First-principles data

Within PET-OMAD-S (machine-learned potential), MgTlAs (P4/nmm) is found to have a single-crystal elastic constant C11 of 63.27 GPa, a single-crystal elastic constant C12 of 25.50 GPa, a single-crystal elastic constant C13 of 30.84 GPa, a single-crystal elastic constant C33 of 44.45 GPa and a single-crystal elastic constant C44 of -4.11 GPa.
AgGa2Ge (P4/mmm) was studied in HSE06, where its single-crystal elastic constant C11 equals 62.78 GPa, its single-crystal elastic constant C12 equals 77.25 GPa, its single-crystal elastic constant C13 equals 65.90 GPa, its single-crystal elastic constant C33 equals 77.07 GPa and its single-crystal elastic constant C44 equals 4.70 GPa.
Within MACE-MPA-0 (machine-learned potential), cubic ordered Zn0.75Hg0.25Sn2 (#221) is found to have a single-crystal elastic constant C11 of 50.99 GPa, a single-crystal elastic constant C12 of 36.40 GPa and a single-crystal elastic constant C44 of -3.31 GPa.
Within PBEsol, BaMg3 (P63/mmc) (remark: doubtful: the cell is unstable against strain in DFT) is found to have a single-crystal elastic constant C11 of -18.64 GPa, a single-crystal elastic constant C12 of 58.74 GPa, a single-crystal elastic constant C13 of 15.84 GPa, a single-crystal elastic constant C33 of 47.01 GPa and a single-crystal elastic constant C44 of 6.46 GPa.
Within PBEsol, Ta2VMoGa2 (P-4m2) (remark: doubtful: the cell is unstable against strain in DFT) is found to have a single-crystal elastic constant C11 of 238.3 GPa, a single-crystal elastic constant C12 of 255.1 GPa, a single-crystal elastic constant C13 of 121.5 GPa, a single-crystal elastic constant C33 of 371.0 GPa and a single-crystal elastic constant C44 of 49.47 GPa.
Within PET-OMat-S (machine-learned potential), Nb2RuCu (Fm-3m) (remark: doubtful: the cell is unstable against strain in DFT) is found to have a single-crystal elastic constant C11 of 136.2 GPa, a single-crystal elastic constant C12 of 199.9 GPa and a single-crystal elastic constant C44 of 20.65 GPa.
Within EAM (force field), tetragonal ZrCuAg2 (#119) is found to have a single-crystal elastic constant C11 of 161.4 GPa, a single-crystal elastic constant C12 of 55.68 GPa, a single-crystal elastic constant C13 of 106.9 GPa, a single-crystal elastic constant C33 of 106.4 GPa and a single-crystal elastic constant C44 of 48.60 GPa.
Within PET-MAD-S 1.6 (machine-learned potential), tetragonal PbBe4SSe4 (#119) (remark: doubtful: the cell is unstable against strain in DFT) is found to have a single-crystal elastic constant C11 of 118.1 GPa, a single-crystal elastic constant C12 of 19.06 GPa, a single-crystal elastic constant C13 of 51.18 GPa, a single-crystal elastic constant C33 of 115.0 GPa and a single-crystal elastic constant C44 of -197.0 GPa.
Within MACE-MPA-0 (machine-learned potential), tetragonal RhPt2Zn3 (#123) is found to have a single-crystal elastic constant C11 of 165.3 GPa, a single-crystal elastic constant C12 of 173.2 GPa, a single-crystal elastic constant C13 of 154.5 GPa, a single-crystal elastic constant C33 of 214.8 GPa and a single-crystal elastic constant C44 of 85.63 GPa.
HgPbS2 (P-4m2) was studied in PBE0+SOC (remark: doubtful: the cell is unstable against strain in DFT), where its single-crystal elastic constant C11 equals 61.03 GPa, its single-crystal elastic constant C12 equals 35.35 GPa, its single-crystal elastic constant C13 equals 44.20 GPa, its single-crystal elastic constant C33 equals 60.12 GPa and its single-crystal elastic constant C44 equals -33.02 GPa.
Within PBEsol, cubic Sr2RuBO6 (#225) (remark: not the ground state; doubtful) is found to have a single-crystal elastic constant C11 of 108.9 GPa, a single-crystal elastic constant C12 of 245.9 GPa and a single-crystal elastic constant C44 of 140.3 GPa.
Within rVV10, rhombohedral Cu2MoBr6 (#148) (remark: doubtful) is found to have a single-crystal elastic constant C11 of 40.56 GPa, a single-crystal elastic constant C12 of 45.67 GPa, a single-crystal elastic constant C13 of 14.82 GPa, a single-crystal elastic constant C33 of 32.89 GPa and a single-crystal elastic constant C44 of 5.30 GPa.
Within PET-OMat-S (machine-learned potential), tetragonal ScHfAl (#129) is found to have a single-crystal elastic constant C11 of 72.15 GPa, a single-crystal elastic constant C12 of 82.15 GPa, a single-crystal elastic constant C13 of 47.96 GPa, a single-crystal elastic constant C33 of 137.8 GPa and a single-crystal elastic constant C44 of 9.73 GPa.
rhombohedral AuNiTe2 (#166) was studied in SevenNet-l3i5 (machine-learned potential), where its single-crystal elastic constant C11 equals 76.10 GPa, its single-crystal elastic constant C12 equals 110.3 GPa, its single-crystal elastic constant C13 equals 77.22 GPa, its single-crystal elastic constant C33 equals 119.1 GPa and its single-crystal elastic constant C44 equals -138.6 GPa.
Within HSE06, PbPo (F-43m) (remark: doubtful: the cell is unstable against strain in DFT) is found to have a single-crystal elastic constant C11 of 26.88 GPa, a single-crystal elastic constant C12 of 23.70 GPa and a single-crystal elastic constant C44 of -6.31 GPa.
Zn2LaS3 (P-3m1) was studied in PET-OMat-S (machine-learned potential) (remark: doubtful: it relaxed to a cell whose proportions differ from the given one's by over 8%), where its single-crystal elastic constant C11 equals 33.71 GPa, its single-crystal elastic constant C12 equals 39.02 GPa, its single-crystal elastic constant C13 equals 30.55 GPa, its single-crystal elastic constant C33 equals 77.11 GPa and its single-crystal elastic constant C44 equals -14.19 GPa.